compound & symmetry & case & method & remark & surface energy σ [J/m^2] \\
\hline
Ti2Sc2Ge2N (100) surface & I4/mmm & 6.0 Å film & LDA & doubtful: it includes the strain energy of another functional's geometry & 1.97 \\
InRh2Fe (110) surface & Fm-3m & 4.4 Å film & r2SCAN & - & 1.59 \\
CuNi3Y2 (10-10) surface & P63/mmc & 13.2 Å film & HSE06 & doubtful: it includes the strain energy of another functional's geometry & 1.32 \\
OsLaRb2O6 (110) surface & Fm-3m & 6.0 Å film & HSE06 & doubtful: it includes the strain energy of another functional's geometry & 0.66 \\
Al2Cu4AgNi (11-20) surface & R3m & 8.3 Å film & EAM (force field) & - & 1.29 \\
CoNbSi (001) surface & P4/nmm & 6.2 Å film & HSE06 & doubtful: it includes the strain energy of another functional's geometry & 2.61 \\
KScRu2O6 & Imm2 & (100) surface, 5.6 Å film & SevenNet-l3i5 (machine-learned potential) & - & 0.54 \\
Al2AgCo (110) surface & Fm-3m & 8.5 Å film & r2SCAN & - & 1.14 \\
Mo2V (001) surface & I4/mmm & 13.8 Å film & HISS & doubtful: it includes the strain energy of another functional's geometry & 4.30 \\
Hg2Cd3SeTe4 (11-20) surface & R3m & 6.8 Å film & r2SCAN+D3(BJ)-ATM & - & 0.33 \\
CaBa2S3 (001) surface & Immm & 13.0 Å film & r2SCAN & - & 0.69 \\
Mo3V3Sb2 (10-10) surface & R32 & 6.1 Å film & r2SCAN & - & 2.15 \\